Formula; Space group; Functional; Remark; E_mix (ref. LaRuIrAs2 and LaRuIrP2, both I-4m2) [meV/atom]
LaRuIrAsP; C2221; PBEsol; doubtful: the cell and its end members may not have kept one structure; -3.561